First-principles data

DFT (PBEsol) run on substitutional W on the Al sublattice at the L12 Al3Sc Σ11[1-10](113) STGB, one solute atom per 1.11 nm² (remark: not checked against measurements) finished: minimum segregation energy over all sites, relative to a substitutional site in bulk Al3Sc (negative if bound) = -0.11 eV
RPBE run on Co at the Al site in the (111)-oriented Al3Sc/TiN coincidence-lattice interface with Ti-terminated TiN, one solute atom per 0.87 nm², matched at 1:4 surface cells, rotated by 0°, TiN strained by -3.4% and -3.4% (remark: not checked against measurements; an idealized interface, with no sites tried inside the TiN) finished: minimum segregation energy over all sites, relative to a substitutional site in bulk Al3Sc (negative if bound) = 0.27 eV